First-principles data

DFT-r2SCAN run on La2ZnAl7 [P-4m2] finished: λ_dip (reflectance) = 490 nm, reflectivity at the dip = 58 %
DFT-r2SCAN run on BaPdAsO6 [P312] finished: λ_dip (reflectance) = 720 nm, reflectivity at the dip = 9 %
DFT-r2SCAN run on NaPd3O4 [Pm-3n] finished: λ_dip (reflectance) = 460 nm, reflectivity at the dip = 34 %
DFT-r2SCAN run on Pd4Zn5Al [C2/m] finished: λ_dip (reflectance) = 410 nm, reflectivity at the dip = 35 %
DFT-r2SCAN run on CaLa3Zn4 [P4/mmm] finished: λ_dip (reflectance) = 700 nm, reflectivity at the dip = 59 %
DFT-r2SCAN run on Y4Rh7Si6 [Im-3m] finished: λ_dip (reflectance) = 430 nm, reflectivity at the dip = 43 %
DFT-r2SCAN run on Ba4GaNb3O12 [Im-3m] finished: λ_dip (reflectance) = 740 nm, reflectivity at the dip = 2 %
r²SCAN+rVV10 run on SrPdBi2 [Cmcm] finished: λ_dip (reflectance) = 480 nm, reflectivity at the dip = 38 %
DFT-r2SCAN run on V3Fe4Zn [R-3m] finished: λ_dip (reflectance) = 570 nm, reflectivity at the dip = 49 %
DFT-r2SCAN run on MgHf2ZrN [P4/mmm] finished: λ_dip (reflectance) = 550 nm, reflectivity at the dip = 47 %
DFT-r2SCAN run on Sc2SiSe [P4/mmm] finished: λ_dip (reflectance) = 390 nm, reflectivity at the dip = 37 %
DFT-r2SCAN run on HfPd2Pt [Cmcm] finished: λ_dip (reflectance) = 700 nm, reflectivity at the dip = 51 %
DFT-r2SCAN run on Ba5In3Ga2Sn [P-6m2] finished: λ_dip (reflectance) = 500 nm, reflectivity at the dip = 48 %
DFT-r2SCAN run on RuAl3 [Cmcm] finished: λ_dip (reflectance) = 570 nm, reflectivity at the dip = 42 %
DFT-r2SCAN run on Y3AsSe2 [P-3m1] finished: λ_dip (reflectance) = 590 nm, reflectivity at the dip = 6 %
DFT-r2SCAN run on Pt2AuZn8 [Immm] finished: λ_dip (reflectance) = 430 nm, reflectivity at the dip = 51 %
DFT-r2SCAN run on Sc2Ni4ZnGa3 [P-4m2] finished: λ_dip (reflectance) = 550 nm, reflectivity at the dip = 49 %
DFT-r2SCAN run on VWIr2 [Cmmm] finished: λ_dip (reflectance) = 690 nm, reflectivity at the dip = 55 %
r²SCAN+rVV10 run on BaNiSb2 [Cmcm] finished: λ_dip (reflectance) = 400 nm, reflectivity at the dip = 39 %
DFT-r2SCAN run on Sc4Rh2PdSn [R-3m] finished: λ_dip (reflectance) = 530 nm, reflectivity at the dip = 31 %
DFT-r2SCAN run on Ba3Rh4Sn4 [I-43m] finished: λ_dip (reflectance) = 410 nm, reflectivity at the dip = 40 %
DFT-r2SCAN run on Sc5Rh2Pt [I4/mcm] finished: λ_dip (reflectance) = 480 nm, reflectivity at the dip = 45 %
DFT-r2SCAN run on YInSn [P3m1] finished: λ_dip (reflectance) = 580 nm, reflectivity at the dip = 47 %
DFT-r2SCAN run on MnFeCo2 [P4/mmm] finished: λ_dip (reflectance) = 560 nm, reflectivity at the dip = 53 %
r²SCAN+rVV10 run on Rb2AuCdO [P21/m] finished: λ_dip (reflectance) = 480 nm, reflectivity at the dip = 23 %
DFT-r2SCAN run on Zr2NbRh5 [Pbam] finished: λ_dip (reflectance) = 480 nm, reflectivity at the dip = 51 %
DFT-r2SCAN run on Sr3Ag2Au3 [Cmcm] finished: λ_dip (reflectance) = 690 nm, reflectivity at the dip = 56 %
DFT-r2SCAN run on Zr5Al [P4/mmm] finished: λ_dip (reflectance) = 440 nm, reflectivity at the dip = 51 %
DFT-r2SCAN run on BaIrIn2 [Cmcm] finished: λ_dip (reflectance) = 470 nm, reflectivity at the dip = 44 %
DFT-r2SCAN run on dimolybdenum nitride (Mo2N) [P63/mmc] finished: λ_dip (reflectance) = 490 nm, reflectivity at the dip = 47 %
r²SCAN+rVV10 run on Ba2AgSb [Amm2] finished: λ_dip (reflectance) = 610 nm, reflectivity at the dip = 30 %
DFT-r2SCAN run on Sr3Ir4Ga4 [I-43m] finished: λ_dip (reflectance) = 410 nm, reflectivity at the dip = 23 %